PBEsol run on TiIr2PdSi4 (No. 6) finished: average of the 6 shortest interatomic distances from the Pd site = 2.518 angstrom
r²SCAN+rVV10 run on PdN6H12O4 (No. 12) (remark: doubtful: the cells may be in different spin or electronic states, so their differences needn't come from the stated change) finished: average of the 6 shortest interatomic distances from the Pd site = 2.245 angstrom
rev-vdW-DF2 run on PdReS4 (No. 10) finished: average of the 6 shortest interatomic distances from the Pd site = 2.430 angstrom